Compound  Space group  Case  Method  ΔV/V [%]
YVO$_{2}$Se$_{2}$  P$\bar{4}$m2, #115  at a pressure of 3 GPa  GGA-PBE  -7.791